HSE06 run on In₂GaAs₂Sb(100) surface (#44), film 8.8 angstroms in thickness finished: valence band maximum below the vacuum level = 5.2 eV